Formula	System	Theory	Remark	Result
clean Si-Co-Si trilayer-terminated CoSi₂(111)	surface Co atom (bonded to 7 Si, and to O of the adsorbate; 0.5 Å below the adsorbate-free surface's top heavy atom; one of 2 alike) beside intact adsorbed O3, adsorbate coverage of 0.91 per nm²	r2SCAN ΔSCF on r2SCAN+rVV10 geometries	its lab check passed, but had no case like this; at best metastable, as a reacted form is lower	Co 2p3/2 binding energy shift relative to the substrate peak -0.23 eV; initial-state Co 2p3/2 chemical shift referenced to the substrate signal 0.01 eV; Co 2p3/2 final-state shift vs. the substrate line -0.24 eV
uncovered (0001) face of cobalt	surface Co atom (bonded to H and 9 Co; level with the adsorbate-free surface's top heavy atom; one of 3 alike) beside adsorbed atomic H, adsorbate coverage of 1.19 per nm²	PBEsol ΔSCF on r2SCAN+rVV10 geometries	about the mean of a spin-split line	Co 2p3/2 binding energy shift relative to the substrate peak -0.16 eV